Q: What does r2SCAN+rVV10 give for Ba3Sc2O6 (I4/mmm) (remark: or more)?
A: The m*e along the heaviest axis is 50 m₀ and the hole effective mass in the heaviest direction is 50 m₀.

Q: What does r2SCAN+rVV10 give for monoclinic Rb2Mo(O2)4 (#14) (remark: or more)?
A: The m*e along the heaviest axis is 50 m₀.

Task: estimate the r2SCAN+rVV10 result for monoclinic Cs2W(O2)4 (#14) (remark: or more).
Answer: m*e along the heaviest axis 50 m₀ and hole effective mass in the heaviest direction 50 m₀